First-principles data

Na3LiTeO5 (P-1, triclinic)
functional: HSE06 hybrid DFT
calculated bandgap: 4.34 eV

LiHgAsO4 (Cmcm), neutral O vacancy, O-rich
functional: r2SCAN meta-GGA
defect formation enthalpy ΔHf: 2.35 eV

CdBiAs (C2/m)
functional: r2SCAN+rVV10
V/N: 26.1 Å³ per atom

HgCd2S3 (Cc), Ag on Cd's site
functional: r2SCAN+rVV10, against HSE06's band edges
acceptor level above the VBM: 0.60 eV
energy separation between the deepest defect level and the nearest band edge: 0.60 eV
defect emission peak energy: 0.73 eV
classical capture barrier: 0.73 eV

Y-Mo-Fe-Co compound YMo2Fe5Co5 (P-1, triclinic)
functional: r2SCAN meta-GGA
bulk elastic modulus: 156 GPa

Zr-Pt-Ga compound ZrPt5Ga (P4/mmm, tetragonal), (001)-oriented surface
functional: RPA, on RPBE's structures
adsorption energy of CO in the random phase approximation: -1.12 eV

lithium copper nickel oxide (Li5Cu2Ni3O10) (P-1, triclinic), (011)-oriented surface
functional: r2SCAN meta-GGA
surface energy γ: 1.33 J m⁻²

La3BiCu2O8 (Amm2)
functional: r2SCAN meta-GGA
highest magnetic moment on any atom: 0.47 μB
Js: 0.00 T

TiCu3Al2 (P63/mmc)
functional: r2SCAN meta-GGA
bulk elastic modulus: 139 GPa

CaTh3As4 (Pm-3m)
functional: r2SCAN meta-GGA
rigidity modulus: 51 GPa
Young modulus: 130 GPa

ScIrIn5 (P4/mmm), (101) surface
functional: r2SCAN meta-GGA
work function: 3.63 eV

B-holmium(III) oxide, (20-1)-oriented surface
functional: r2SCAN meta-GGA
remark: 4f levels left out
electron affinity (semilocal DFT): 2.00 eV
ionization energy (IE) calculated with a semilocal XC functional: 6.64 eV

manganese cobalt gallium germanide (Mn2Co4GaGe) (R-3m, rhombohedral)
functional: r2SCAN meta-GGA
lowest E_f (antisite pair): 0.02 eV

CaMg28ZnCr2O32 (Fmmm)
functional: HSE06 hybrid DFT
V/N: 9.6 Å³ per atom

calcium scandium antimonide (CaScSb) (I4/mmm, tetragonal)
functional: GGA-PBEsol
bulk elastic modulus: 53 GPa

Gd2O2Te (I4/mmm), face: (0 0 1)
functional: r2SCAN meta-GGA
{001} Wulff area fraction: 11 %

Hg4SeS3 (P-43m)
functional: r2SCAN+rVV10
calculated density: 7.68 g cm⁻³
ΔE vs. competing phases: 42 meV/atom
cohesive energy per atom: 2.05 eV/atom

half-Heusler LuPtSb (F-43m, cubic)
functional: r2SCAN+rVV10
net magnetic moment μ: 0.00 μ_B/atom

potassium hafnium selenide (K2Hf3Se6) (C2/m, monoclinic)
functional: r2SCAN meta-GGA
Wulff shape elongation: 1
flatness of the minimum-surface-energy crystal shape: 1.133
fraction of the Wulff shape covered by the predominant {hkl} family: 51 %
mean surface energy of the equilibrium morphology: 0.32 J m⁻²
formation energy ΔEf for a 5 nm crystallite: -1.483 eV/atom
Wulff shape sphericity Ψ: 0.86

Pt3Se4 (R-3m)
functional: r2SCAN+rVV10
calculated density: 10.67 g cm⁻³
ΔE vs. competing phases: 24 meV/atom
cohesive energy per atom: 4.52 eV/atom
density of states at the Fermi energy: 0.31 per eV per atom

hafnium tungstate (HfW2O8) (P213, cubic)
functional: r2SCAN+rVV10
me*: 3.78 m0

zirconium monoarsenide (ZrAs) (Fm-3m, cubic), anion: As
functional: r2SCAN meta-GGA
hydrolysis reaction energy ΔE for AsH3 generation: -1.05 eV per H₂O

strontium nickel germanide (SrNi2Ge) (P63/mmc, hexagonal), (11-24)-oriented surface, NM calculation
functional: r2SCAN meta-GGA
work function: 3.28 eV

Co3Ge4 (C2/m), (10-1) surface
functional: r2SCAN meta-GGA
work function: 4.33 eV